formula  space group  functional  lowest optical phonon frequency at Γ (imaginary shown as negative) [cm⁻¹]
Hf2CAs  P63/mmc  SevenNet-0 (machine-learned potential)  54.80